Q: What does MACE-MPA-0 (machine-learned potential) give for Li2PBiO6 (R3, No. 146)?
A: The volume is 10.8 Å³/atom.